{"formula": "MoI4 + CH3OH → Mo(CH3O)I3 + HI (gas-phase protonolysis)", "xc": "ωB97X-D3(BJ)", "bond length r(Mo–I) (reactant 1, reacting bond) [angstrom]": 2.53, "MBO of the reacting Mo–I bond in reactant 1": 1.28, "Hirshfeld atomic charge on molybdenum in reactant 1 [e]": 0.34, "length of the reacting H–O bond in the second reactant [angstrom]": 0.96, "Mayer bond order of the second reactant's reacting hydrogen–oxygen bond": 0.98}
{"formula": "transition state of the gas-phase ligand metathesis of MoI4 with SiH2Cl2 yielding MoHI3 and SiHCl2I", "case": "triplet pathway", "xc": "ωB97X-V", "interatomic distance R(Mo-I) of the cleaving bond [angstrom]": 2.86, "Mayer bond order of the breaking Mo–I bond": 0.69, "interatomic distance R(Si-H) of the cleaving bond [angstrom]": 1.61, "Mayer bond order of the breaking Si–H bond": 0.52, "r_Mo–H (forming bond) [angstrom]": 1.83, "MBO(Mo···H) for the bond being formed": 0.38}
{"formula": "initial complex of MoI4 with SiH(CH3)3 on the gas-phase ligand-exchange pathway to MoHI3 + SiI(CH3)3", "case": "on the triplet surface", "xc": "ωB97X-D3(BJ)", "r_Mo–I (bond cleaved in the reaction) [angstrom]": 2.56, "Mayer bond order for the molybdenum–iodine bond that undergoes cleavage in the reaction": 1.23, "r_Si–H (bond cleaved in the reaction) [angstrom]": 1.51, "Mayer bond order for the silicon–hydrogen bond that undergoes cleavage in the reaction": 0.58, "Mo-H internuclear distance for the bond formed in going from reactants to products [angstrom]": 1.86, "Mayer bond order for the molybdenum–hydrogen bond established in the course of the reaction": 0.22}